Calculated properties

| Compound | Space group | Theory | Remark | Pugh's ductility index (B/G) | Longitudinal sound velocity [km s⁻¹] | Transverse sound velocity [km s⁻¹] | Average speed of sound [km s⁻¹] | Debye temperature [K] | Minimal lattice thermal conductivity (k_min) [W/mK] |
|---|---|---|---|---|---|---|---|---|---|
| NbRh4Zn3 | P4/mmm | r²SCAN | metallic, and in good metals electrons carry most of the heat | 2.56 | 5.52 | 2.80 | 3.14 | 389 | 1.1 |
| Hf2CoAl3 | P63/mmc | r²SCAN | metallic, and in good metals electrons carry most of the heat | 1.30 | 5.71 | 3.51 | 3.88 | 457 | 1.1 |
| Fe3Ni4 | Immm | r²SCAN | metallic, and in good metals electrons carry most of the heat | 2.41 | 5.93 | 3.06 | 3.43 | 457 | 1.3 |
| Sc5Sn2Sb2 | Cmce | r²SCAN | metallic, and in good metals electrons carry most of the heat | 1.84 | 4.83 | 2.71 | 3.02 | 312 | 0.69 |
| Ba2Gd2Si4O13 | C2/c | r²SCAN | - | 1.78 | 5.45 | 3.09 | 3.43 | 427 | 1.1 |
| ScCr2Te4 | C2/m | r2SCAN+rVV10 | metallic, and in good metals electrons carry most of the heat | 1.77 | 3.94 | 2.24 | 2.49 | 249 | 0.53 |
| As2Te | P-3m1 | r2SCAN+rVV10 | metallic, and in good metals electrons carry most of the heat | 1.49 | 3.55 | 2.11 | 2.34 | 238 | 0.51 |
| BaFe4O7 | P63/m | r2SCAN+U | - | 2.39 | 6.51 | 3.37 | 3.78 | 474 | 1.3 |